{"formula": "rutile NiF2", "sg": "P42/mnm", "case": "neutral point defect H_i, 24-site supercell", "xc": "PBEsol+U", "remark": "doubtful: the moment doesn't fit the electron count, so bands are partly filled on this k-mesh", "net spin moment of the cell [μB]": 0.536, "largest spin moment on one atom [μB]": 1.762}
{"formula": "ScInSb2Te6", "case": "neutral Te vacancy (site 6 of 6) in a sheet, 20-atom cell", "xc": "DFT (PBEsol)", "remark": "doubtful", "work function [eV]": 4.71}
{"formula": "In2Te5", "sg": "I4/m", "case": "(100) surface, 8.0 Å film", "xc": "DFT (PBEsol)", "ionization potential [eV]": 5.37}
{"formula": "monoclinic Ag1 Au2 Pt3", "sg": "C2", "xc": "r2SCAN meta-GGA", "mean distance from Ag to its 12 nearest neighbours [Å]": 2.849, "mean distance from Pt to its 12 nearest neighbours [Å]": 2.840}
{"formula": "trigonal Mo1 S2 Se2 Ta1", "sg": "P3m1", "case": "point defect Bi_Se (next to 3 Mo), 1/8 substitution", "xc": "PBE+D3(BJ)", "density of states within about 0.4 eV of the Fermi level [states/eV per atom]": 0.515}
{"formula": "CsFe2SiAs", "sg": "I4mm", "case": "(100) surface, 5.5 Å film", "xc": "DFT (PBEsol)", "density of states within about 0.2 eV of the Fermi level [states/eV per atom]": 0.480, "spin polarisation near the Fermi level [%]": -11.04, "largest spin moment on one atom [μB]": 2.244}
{"formula": "tetragonal ordered Hf0.5Ti0.5O2 (100)", "sg": "I-4m2", "case": "7.8 Å thin film", "xc": "DFT (PBEsol)", "surface energy [J/m2]": 0.76}
{"formula": "cubic perovskite SrTiO3", "case": "neutral point defect Vac_Sr, 35-atom supercell, elemental reference states", "xc": "DFT (PBE)", "formation energy [eV]": 8.28}
{"formula": "rhombohedral ordered Cd0.5Zn0.5Se (11-20)", "sg": "R3m", "case": "6.2 Å thin film", "xc": "HSE06@PBE", "electron affinity [eV]": 3.69}
{"formula": "monoclinic Al1 Ga1 N3 Y1 (100)", "sg": "P21", "case": "5.1 Å thin film", "xc": "HSE06@PBE", "theoretical smallest direct gap [eV]": 2.538}
{"formula": "monoclinic As1 Ge5 P5 Si1", "sg": "Cm", "case": "2D sheet, 2 ML", "xc": "r²SCAN+D3(BJ)", "cleavage energy [J/m2]": 0.36}
{"formula": "Cd2Hg3SeTe4", "sg": "Imm2", "case": "(100) surface, 9.1 Å film", "xc": "DFT (PBE)", "electron affinity [eV]": 4.20}